First-principles data

With DFT-LDA, we obtain for RuPt₂ (I4/mmm) a density of states N(E) averaged over approximately E_F ± 0.2 eV of 1.378 states/eV per atom and a mean Fermi velocity ⟨v_F⟩ of 4.046 10⁵ m/s.

Calculations on Y₃Au₂In (P4/mmm) with HSE06 hybrid DFT yield a density of states N(E) averaged over approximately E_F ± 0.2 eV of 0.459 states/eV per atom, a Voigt–Reuss–Hill shear modulus of 35.60 GPa, an E_VRH of 92.38 GPa, an elastic constant C11 of 119.6 GPa, an elastic constant C12 of 43.70 GPa and an elastic constant C13 of 63.87 GPa.

With GGA-PBEsol, we obtain for Co₂CuAl₅ (Pm) a density of states N(E) averaged over approximately E_F ± 0.2 eV of 0.374 states/eV per atom, a Voigt–Reuss–Hill shear modulus of 69.05 GPa, an E_VRH of 177.2 GPa, a Poisson's ratio (Voigt–Reuss–Hill average) of 0.283, a longitudinal wave velocity of the polycrystalline aggregate of 6.707 km s⁻¹ and a transverse wave speed c_T in a polycrystalline solid of 3.689 km s⁻¹.

With r2SCAN+SOC, we obtain for CaPtAuIn (R3m) (using the SrPtAuIn cell parameters) a density of states N(E) averaged over approximately E_F ± 0.2 eV of 0.448 states/eV per atom and a mean Fermi velocity ⟨v_F⟩ of 7.247 10⁵ m/s.